According to DFT-HSE06, the Fe_Al defect in α-aluminum oxide (R3̄c) (charge +2, spin 3/2, about C3 symmetry, nucleus: Al with 6 O at 1.82 to 2.03 Å, 2.68 Å from the atom with the most spin) has a quadrupole coupling constant CQ(²⁷Al) of 6.25 MHz, an asymmetry of the EFG tensor of 0.00, a N↑ − N↓ in the atom's Voronoi cell of 0.003 electrons, a s-projected spin magnetization within the atom's PAW sphere of 0.001 electrons, an atomic p spin population ρp (PAW sphere) of 0.001 electrons and an integrated d spin density inside the atomic PAW sphere of 0.001 electrons.